Simulation summary

## wurtzite CdS, uniaxial [1-100] strain of -0.75%
DFT (r2SCAN) results
energy relative to the unstrained cell: 0.214 meV/atom
uniaxial stress, positive in tension: -0.354 GPa

## monoclinic O<sub>6</sub>Pb<sub>2</sub>SbY (#12), strained +1.5% in shear between [001] and [010]
MACE-MPA-0 (machine-learned potential) results
energy relative to the unstrained cell: 0.606 meV/atom
shear stress: 0.873 GPa

## tetragonal ordered Mg<sub>0.2</sub>Cd<sub>0.8</sub>Te (#119), -3% biaxial (001) strain at constant perpendicular cell length
PET-OMat-S (machine-learned potential) results
energy relative to the unstrained cell: 16.17 meV/atom
mean in-plane stress, positive in tension: -2.560 GPa

## tetragonal Ag<sub>2</sub>BInS<sub>4</sub> (#82), +2% (001) biaxial strain
PET-OMat-S (machine-learned potential) results
energy relative to the unstrained cell: 3.143 meV/atom
mean in-plane stress, positive in tension: 1.192 GPa

## Sc2GaAlN4 (P4/mmm), +1.2% biaxial strain in the (001) plane
PET-OMat-S+D3(BJ) (machine-learned potential) results
energy relative to the unstrained cell: 3.900 meV/atom
mean in-plane stress, positive in tension: 4.914 GPa

## orthorhombic CoGe (#62), -1% (010) biaxial strain
PET-OMAD-S (machine-learned potential) results
energy relative to the unstrained cell: 0.807 meV/atom
mean in-plane stress, positive in tension: -1.008 GPa

## zincblende BP (#216), strained +4.5% in shear between [001] and [110]
PET-OMat-S (machine-learned potential) results
energy relative to the unstrained cell: 12.78 meV/atom
shear stress: 7.701 GPa

## trigonal HgMg<sub>3</sub>Se<sub>3</sub>Te (#156), +1.2% (11-20) biaxial strain
DFT (r2SCAN) results
energy relative to the unstrained cell: 1.706 meV/atom
mean in-plane stress, positive in tension: 0.806 GPa

## tetragonal F<sub>5</sub>GaIn<sub>2</sub> (#107), uniaxial [110] strain of +2%
DFT (LDA) results
energy relative to the unstrained cell: 0.229 meV/atom
uniaxial stress, positive in tension: 0.204 GPa

## Mn3Si (Fm-3m), -1.2% uniaxial strain along [001]
DFT (r2SCAN) results
remark: doubtful
energy relative to the unstrained cell: 1.187 meV/atom
uniaxial stress, positive in tension: -2.995 GPa

## MgCaO2 (R-3m), -2.4% biaxial strain in the (0001) plane
rigid-ion Morse (force field) results
energy relative to the unstrained cell: 10.45 meV/atom
mean in-plane stress, positive in tension: -6.249 GPa

## rhombohedral Al<sub>4</sub>CoPt<sub>2</sub> (#166), +2.4% (0001) biaxial strain
MACE-MPA-0 (machine-learned potential) results
energy relative to the unstrained cell: 15.47 meV/atom
mean in-plane stress, positive in tension: 6.721 GPa

## tetragonal Al<sub>2</sub>BGaN<sub>4</sub> (#82), -3% (001) biaxial strain
DFT (r2SCAN) results
energy relative to the unstrained cell: 21.28 meV/atom
mean in-plane stress, positive in tension: -12.40 GPa

## BeCdSn2SbAs3 (Cm), -1.2% biaxial strain in the (001) plane
SevenNet-0 (machine-learned potential) results
energy relative to the unstrained cell: 1.258 meV/atom
mean in-plane stress, positive in tension: -0.621 GPa

## monoclinic AlNbO<sub>4</sub>, +2% biaxial (001) strain at constant perpendicular cell length
DFT-PBEsol results
energy relative to the unstrained cell: 12.45 meV/atom
mean in-plane stress, positive in tension: 8.066 GPa

## rhombohedral AsSSn<sub>2</sub> (#166), uniaxial [11-20] strain of -1.2%
PET-OMat-S (machine-learned potential) results
energy relative to the unstrained cell: 0.716 meV/atom
uniaxial stress, positive in tension: -0.760 GPa

## rhombohedral BeTe<sub>2</sub>Zn (#160), -1.2% (0001) biaxial strain
MACE-MPA-0 (machine-learned potential) results
energy relative to the unstrained cell: 2.896 meV/atom
mean in-plane stress, positive in tension: -1.493 GPa

## Rb$_2$KTlI$_4$ (P2/m), +1.2% uniaxial strain along [100]
DFT (r2SCAN) results
energy relative to the unstrained cell: 0.224 meV/atom
uniaxial stress, positive in tension: 0.128 GPa

## GeSi7 (P3m1), -0.5% biaxial strain in the (10-10) plane
GFN1-xTB (tight binding) results
energy relative to the unstrained cell: 0.591 meV/atom
mean in-plane stress, positive in tension: -0.857 GPa

## rhombohedral HfS<sub>2</sub> (#166), uniaxial [0001] strain of -1%
rev-vdW-DF2 results
energy relative to the unstrained cell: 0.356 meV/atom
uniaxial stress, positive in tension: -0.369 GPa

## trigonal BaCo<sub>2</sub>F<sub>6</sub> (#162), uniaxial [11-20] strain of +0.8%
MACE-MPA-0 (machine-learned potential) results
energy relative to the unstrained cell: 0.156 meV/atom
uniaxial stress, positive in tension: 0.375 GPa

## rhombohedral AlN (#160), uniaxial [0001] strain of +1.6%
DFT (r2SCAN) results
energy relative to the unstrained cell: 3.377 meV/atom
uniaxial stress, positive in tension: 6.688 GPa

## Cd3HgS2Se2 (R3m), +1% biaxial strain in the (10-10) plane
Stillinger-Weber (force field) results
energy relative to the unstrained cell: 1.850 meV/atom
mean in-plane stress, positive in tension: 1.112 GPa

## SiGe (P-4m2), +1% uniaxial strain along [100]
GFN1-xTB (tight binding) results
energy relative to the unstrained cell: 0.733 meV/atom
uniaxial stress, positive in tension: 1.010 GPa

## wurtzite CSi, uniaxial [1-100] strain of +2.4%
DFT (LDA) results
energy relative to the unstrained cell: 8.698 meV/atom
uniaxial stress, positive in tension: 11.43 GPa

## tetragonal AuH<sub>5</sub>Rb<sub>2</sub> (#107), +3.6% (001) biaxial strain
PBEsol+D3(BJ) results
energy relative to the unstrained cell: 2.699 meV/atom
mean in-plane stress, positive in tension: 0.750 GPa

## tetragonal C<sub>5</sub>Si<sub>4</sub>Ti (#82), +3.6% (001) biaxial strain
revTPSS results
energy relative to the unstrained cell: 24.92 meV/atom
mean in-plane stress, positive in tension: 9.982 GPa

## orthorhombic AsCuNa<sub>2</sub> (#63), under uniaxial strain of +2% in the [001] direction, other dimensions fixed
DFT-PBEsol results
energy relative to the unstrained cell: 1.592 meV/atom
uniaxial stress, positive in tension: 1.204 GPa

## orthorhombic Br<sub>3</sub>CsPb, under uniaxial strain of +2.4% in the [100] direction, other dimensions fixed
DFT-PBEsol results
energy relative to the unstrained cell: 1.138 meV/atom
uniaxial stress, positive in tension: 0.384 GPa

## cubic Mn<sub>4</sub>RuTa (#216), -2% (111) biaxial strain
MACE-MPA-0 (machine-learned potential) results
energy relative to the unstrained cell: 10.78 meV/atom
mean in-plane stress, positive in tension: -7.289 GPa

## trigonal AcF<sub>2</sub>I (#164), uniaxial [1-100] strain of -0.8%
rVV10 results
energy relative to the unstrained cell: 0.409 meV/atom
uniaxial stress, positive in tension: -0.674 GPa

## tetragonal GePt<sub>2</sub>SiTi<sub>2</sub> (#115), +2.4% biaxial (001) strain at constant perpendicular cell length
SevenNet-l3i5 (machine-learned potential) results
energy relative to the unstrained cell: 18.34 meV/atom
mean in-plane stress, positive in tension: 6.526 GPa